MgNiGe (space group Pnma)
functional: DFT (r2SCAN)
(1/ρ)(dρ/dT) at 300 K: 0.36 % per K
77 K resistivity: 2.9 μΩ cm
resistivity of a 8 nm nanowire along the most favorable of the three axes at 300 K: 24 μΩ cm
electronic mean free path λ at T = 300 K weighted by contribution to the current: 9.4 nm
Drude momentum relaxation time at 300 K: 13 fs
electronic thermal conductivity LσT at 300 K (Wiedemann–Franz): 41 W m⁻¹ K⁻¹

tetragonal Sr2Cu3AlGe4 (space group P-4m2, no. 115)
functional: DFT (r2SCAN)
(1/ρ)(dρ/dT) at 300 K: 0.36 % per K
77 K resistivity: 3.7 μΩ cm
resistivity of a 8 nm nanowire along the most favorable of the three axes at 300 K: 32 μΩ cm
electronic mean free path λ at T = 300 K weighted by contribution to the current: 9.0 nm
Drude momentum relaxation time at 300 K: 12 fs
electronic thermal conductivity LσT at 300 K (Wiedemann–Franz): 35 W m⁻¹ K⁻¹

tetragonal Ti2MnRh (space group P4/mmm, no. 123)
functional: DFT (r2SCAN)
(1/ρ)(dρ/dT) at 300 K: 0.40 % per K
77 K resistivity: 1.1 μΩ cm
resistivity of a 8 nm nanowire along the most favorable of the three axes at 300 K: 42 μΩ cm
electronic mean free path λ at T = 300 K weighted by contribution to the current: 34 nm
Drude momentum relaxation time at 300 K: 59 fs
electronic thermal conductivity LσT at 300 K (Wiedemann–Franz): 65 W m⁻¹ K⁻¹

Ti2MnPt (space group P4/mmm)
functional: PBEsol+SOC
(1/ρ)(dρ/dT) at 300 K: 0.36 % per K
77 K resistivity: 6.4 μΩ cm
resistivity of a 8 nm nanowire along the most favorable of the three axes at 300 K: 41 μΩ cm
electronic mean free path λ at T = 300 K weighted by contribution to the current: 3.4 nm
Drude momentum relaxation time at 300 K: 7.6 fs
electronic thermal conductivity LσT at 300 K (Wiedemann–Franz): 20 W m⁻¹ K⁻¹

rhombohedral Sn4P3 (tetratin triphosphide) (space group R-3m, no. 166)
functional: DFT (r2SCAN)
(1/ρ)(dρ/dT) at 300 K: 0.37 % per K
77 K resistivity: 3.3 μΩ cm
resistivity of a 8 nm nanowire along the most favorable of the three axes at 300 K: 34 μΩ cm
electronic mean free path λ at T = 300 K weighted by contribution to the current: 9.8 nm
Drude momentum relaxation time at 300 K: 9.9 fs
electronic thermal conductivity LσT at 300 K (Wiedemann–Franz): 34 W m⁻¹ K⁻¹

orthorhombic Li2In (space group Cmcm, no. 63)
functional: DFT (r2SCAN)
(1/ρ)(dρ/dT) at 300 K: 0.37 % per K
77 K resistivity: 2.5 μΩ cm
resistivity of a 8 nm nanowire along the most favorable of the three axes at 300 K: 23 μΩ cm
electronic mean free path λ at T = 300 K weighted by contribution to the current: 11 nm
Drude momentum relaxation time at 300 K: 11 fs
electronic thermal conductivity LσT at 300 K (Wiedemann–Franz): 48 W m⁻¹ K⁻¹

ScAu3 (space group Pmmn)
functional: DFT (r2SCAN)
(1/ρ)(dρ/dT) at 300 K: 0.35 % per K
77 K resistivity: 2.9 μΩ cm
resistivity of a 8 nm nanowire along the most favorable of the three axes at 300 K: 27 μΩ cm
electronic mean free path λ at T = 300 K weighted by contribution to the current: 11 nm
Drude momentum relaxation time at 300 K: 14 fs
electronic thermal conductivity LσT at 300 K (Wiedemann–Franz): 51 W m⁻¹ K⁻¹

hexagonal LuCuIn (space group P-62m, no. 189)
functional: DFT (r2SCAN)
(1/ρ)(dρ/dT) at 300 K: 0.35 % per K
77 K resistivity: 4.3 μΩ cm
resistivity of a 8 nm nanowire along the most favorable of the three axes at 300 K: 15 μΩ cm
electronic mean free path λ at T = 300 K weighted by contribution to the current: 10 nm
Drude momentum relaxation time at 300 K: 13 fs
electronic thermal conductivity LσT at 300 K (Wiedemann–Franz): 34 W m⁻¹ K⁻¹